DFT results

At the DFT (PBEsol) level, Ta$_{\mathrm{Ga}}$ in cubic gallium antimonide (neutral, 2 unpaired electrons) (remark: the host's gap nearly or wholly closes in this functional; sensitive to a small gap between the defect's levels) shows a diagonal element of the isotropic on-site force-constant matrix of Ta of 13.2 eV/Å².